First-principles data

## Ni at the Σ13 (320)[001] symmetric tilt grain boundary in fcc Cu, Γ = 1/0.69 atoms/nm²
DFT-PBEsol results
remark: the same calculation in r2SCAN missed its lab check
segregation energy from a substitutional site in bulk Cu (negative if bound) (most stable site): 0.00 eV